| crystal | functional | remark | result |
|---|---|---|---|
| Zr3Al3C5(0001) deposited on Bi12GeO20(110) | r2SCAN+rVV10 | this method failed a lab check: work of separation | work of separation 2.29 J/m² |
| Pd(001)/SnO2(100) interface | r2SCAN+rVV10 | this method failed a lab check: a work of adhesion's change between two substrates | work of separation 1.44 J/m²; work of adhesion (at most twice the metal's surface energy) 1.44 J/m²; contact angle 108 degrees |
| Nb3Te4(10-10) deposited on Lu2WO6(001) | r2SCAN+rVV10 | this method failed a lab check: work of separation | work of separation 1.34 J/m² |
| SrGa2Te4(010) deposited on TaVO5(010) | r2SCAN+rVV10 | - | work of separation 0.67 J/m²; shortest distance across 2.45 Å; interface dipole -1.85 eV |
| Pb(111) on MoN(0001) (δ-MoN structure) | r2SCAN+rVV10 | - | work of separation 1.37 J/m²; work of adhesion (at most twice the metal's surface energy) 0.93 J/m²; contact angle 0 degrees; spacing 1.85 Å |
| Pd2Ge(10-11) deposited on ScAuSn(110) | r2SCAN+rVV10 | this method failed a lab check: work of separation | work of separation 2.42 J/m² |
| GeS2(001) deposited on Se(10-10) | r2SCAN+rVV10 | - | work of separation 0.20 J/m²; shortest distance across 3.30 Å; interface dipole -0.03 eV |
| Fd-3m Si(110) on R-3m CsICl2(01-12) | r2SCAN+rVV10 | - | work of separation 1.40 J/m²; shortest distance across 2.07 Å; interface dipole -1.40 eV |
| Na(110)/KBr(001) interface | r2SCAN+rVV10 | this method failed a lab check: a work of adhesion's change between two substrates | work of separation 0.15 J/m²; work of adhesion (at most twice the metal's surface energy) 0.15 J/m²; contact angle 114 degrees |
| P63/mmc Ti3Al(0001) on P63/mmc PtSn(10-10) | r2SCAN+rVV10 | - | work of separation 2.85 J/m²; shortest distance across 2.48 Å; contact potential -0.14 eV |
| tetragonal HfO2(001) deposited on tetragonal BaTiO3(100) | r2SCAN+rVV10 | - | work of separation 1.60 J/m²; shortest distance across 1.92 Å; interface dipole 0.72 eV |
| BaNb4O6(001) deposited on ZrRu(110) | r2SCAN+rVV10 | - | work of separation 2.05 J/m²; shortest distance across 2.25 Å; contact potential -0.98 eV |